| compound | theory | remark | result |
|---|---|---|---|
| Sb migration along the hcp Ru (101̄1)[12̄10] symmetric tilt GB | PBEsol | the same calculation in r2SCAN missed its lab check | relative stability of substitutional Sb (energy above the lowest-energy Sb state there) 0.00 eV; substitutional antimony–ruthenium vacancy pair energy relative to the most stable antimony state there 1.49 eV |
| Sb diffusion in Rh (bulk) | PBEsol | the same calculation in r2SCAN missed its lab check | relative stability of substitutional Sb (energy above the lowest-energy Sb state there) 0.00 eV; substitutional antimony–rhodium vacancy pair energy relative to the most stable antimony state there 1.60 eV |